Formula, Space group, Method, Atomic volume [A^3/atom]
AlZnAuTi, Pmmm, MS2, 15.5
InVTiC, P3̄m1, PET-OMAD-S (machine-learned potential), 13.8